Mn6CN2 (space group P-31m), at 10 GPa | mBEEF | total magnetic moment per atom 1.56 μB/atom
In3GaAl3N7 (space group R3m) | PET-OMAD-S+D3(BJ) (machine-learned potential) | formation enthalpy -0.68 eV/atom
Hf4ZrN4 (space group I4/m) | DFT-r2SCAN | electronic density of states near the Fermi level (within about 0.2 eV) 0.408 states/eV per atom | Hill-averaged shear modulus GH 126.4 GPa | Young's modulus (Voigt–Reuss–Hill average) 322.4 GPa | elastic tensor component C11 411.0 GPa | elastic tensor component C12 121.6 GPa | elastic tensor component C13 168.0 GPa
Au6Cd (space group R-3) | DFT-r2SCAN | calculated energy gap 0.00 eV